Simulation summary

HISS run on F on O's site in amorphous InGaZnO4 of low density (5.24 g/cm³), at an O site originally bonded to Ga at 1.82 Å, In at 2.15 Å, In at 2.19 Å, Fermi level at the conduction band minimum, against ½F2 and ½O2 (remark: a learned potential made the glass; not checked against measurements; one site in one model; includes a lasting rearrangement of the glass) finished: formation energy (charge -1) = 0.27 eV
RPBE//rev-vdW-DF2 run on atomic H coadsorbed with 7.5 preadsorbed O atoms per nm² on Rh(211), 1.07 nm² cell (remark: the same calculation in rev-vdW-DF2 missed its lab check on clean surfaces) finished: formation energy (against H2(g)) = -0.18 eV, change in adsorption energy from the clean surface (positive if weaker) = 0.25 eV
optB88-vdW//rev-vdW-DF2 run on SiClCH3 adsorbed on Si-terminated hexagonal MoSi2(10-11) (remark: the same calculation in rev-vdW-DF2 missed its lab check) finished: formation energy (against CH4(g), SiH4(g), HCl(g) and H2(g)) = -1.59 eV
optB88-vdW//rev-vdW-DF2 run on cyclo[CH(SiH2)CHCHCHCH] adsorbed on Sc/Si-terminated ScSi(010) (axes c < a < b) (remark: the same calculation in rev-vdW-DF2 missed its lab check; the program warned about an electronic state) finished: formation energy (against SiH4(g), CH4(g) and H2(g)) = 3.96 eV